Calculated properties

Compound & Space group & System & Method & Result & experimental value \\
\hline
TcSr2LiO6 & I4/m, tetragonal & - & HSE06 & computed minimum vertical gap between the valence and conduction bands 2.29 eV; computed energy gap including spin-orbit interaction 2.26 eV & - \\
Ir2BaAs2 & I4/mmm, tetragonal & (105)-oriented surface & r2SCAN+rVV10 & work function 3.1 eV & - \\
InLiTe2 & Pna21, orthorhombic & - & r2SCAN & mass density 4.67 g/cc; decomposition energy ΔE_d (compound minus competing phases) -36 meV/atom; cohesive energy E_c 2.91 eV atom⁻¹ & InLiTe2 (tetragonal, I-42d): density 4.87 g/cm³ \\
Mo2Hf2SiO12 & Pbcn, orthorhombic & (100)-oriented surface, slab: large & the study of adsorption in HSE06+D4 (starting from r2SCAN's structures) & E_ads of OH (HSE06+D4) 1.89 eV & - \\
Sn2RaSe5 & P21/c, monoclinic & - & r2SCAN+rVV10 & E_form -0.8 eV atom⁻¹ & - \\
Ga6ZnCu2Ti3 & Cmmm, orthorhombic & - & r2SCAN+rVV10 & modulus of rigidity 81 GPa; elastic modulus 202 GPa & - \\
AlCaNaTeO6 & P21, monoclinic & - & r2SCAN+rVV10 & E_form -2.4 eV atom⁻¹ & - \\
Ta4Ti4Sc17C21 & P-1, triclinic & - & r2SCAN & mass density 5.27 g/cc; decomposition energy ΔE_d (compound minus competing phases) 20 meV/atom; cohesive energy E_c 6.80 eV atom⁻¹; DOS at the Fermi level 0.24 per eV per atom & - \\
pyrite-type PtSb2 & - & - & HSE06 & computed minimum vertical gap between the valence and conduction bands 0.32 eV & smallest direct gap 0.4 eV \\
ThGe3 & Cmcm & - & r2SCAN & mass density 8.35 g/cc; decomposition energy ΔE_d (compound minus competing phases) 60 meV/atom; cohesive energy E_c 4.84 eV atom⁻¹; DOS at the Fermi level 0.36 per eV per atom & - \\
TlCdHgNbZr4B8 & P31m, trigonal & - & r2SCAN & degree of elongation of the equilibrium particle shape 1; Wulff shape flatness 5.96; dominant facet family's share of the equilibrium crystal shape (ECS) area 76 %; Wulff-averaged surface energy 0.77 J/m²; E_f of a 5 nm nanoparticle -0.625 eV atom⁻¹; Wulff crystal sphericity 0.57 & - \\
Ca6La6BiGa17O6S36 & P1 & - & HSE06 & atomic volume 22 Å^3/atom & - \\
MoLaN3 & R3c, rhombohedral & - & r2SCAN & modulus of rigidity 49 GPa; elastic modulus 132 GPa & - \\
Ga2Se5 & C2/m, monoclinic & - & HSE06 & computed minimum vertical gap between the valence and conduction bands 2.13 eV & - \\
Cu2BaO2 & I41/amd, tetragonal & face: (1 1 6) & r2SCAN & Wulff-averaged surface energy 0.71 J/m²; dominant facet family's share of the equilibrium crystal shape (ECS) area 33 %; Wulff shape flatness 1; degree of elongation of the equilibrium particle shape 1; Wulff crystal sphericity 0.94; E_f of a 5 nm nanoparticle -1.402 eV atom⁻¹ & - \\
SrNb8O14 & Pbam & - & DD-r2SCANH with spin-orbit coupling & smallest vertical gap relative to the band gap E_g, both from DD-r2SCANH 0.01 eV & - \\